Crystal, Space group, System, Functional, Remark, Result
HfO₂, No. 29, "Se_{O} center, site 4a at 0.13 0.43 0.36, in the growth that favours it most", r2SCAN with HSE06 band edges, further charges may be stable, formation energy with Fermi level at valence band top (charge +2) -0.41 eV; formation energy with Fermi level at valence band top (charge +1) 1.64 eV
ZrCl₃, No. 193, -, r2SCAN+D3, in its own antiferromagnetic order, net moment 0.00 μB/atom
BaIrAl₂, No. 160, iridium-193 Mössbauer spectra, DFT-r2SCAN, -, quadrupole splitting (Ir) 4.42 mm/s; field gradient Vzz (Ir) 28.7 ×10²¹ V/m²; field gradient's asymmetry (Ir) 0.00
RbBi2, Fd-3m, -, r2SCAN+rVV10, -, formation energy with spin-orbit coupling -0.408 eV/atom
SrAuScSe₃, No. 62, gold-197 Mössbauer spectra, DFT-r2SCAN, -, quadrupole splitting (Au) 1.62 mm/s; field gradient Vzz (Au) 15.3 ×10²¹ V/m²; field gradient's asymmetry (Au) 0.08
Cs₂N₂F, No. 12, -, DFT-HSE06, -, calculated band gap 1.06 eV
film of PbZrO₃(100) on BiSe₂(100), -, -, r2SCAN+rVV10 with HSE06 band edges, -, valence offset (film less substrate) -1.52 eV; conduction offset (film less substrate) 1.24 eV
CeCu₂Al₅, No. 71, -, DFT-r2SCAN, -, reflectance (450 nm) 61 %; reflectance (550 nm) 63 %; reflectance (633 nm) 60 %; reflectance (650 nm) 60 %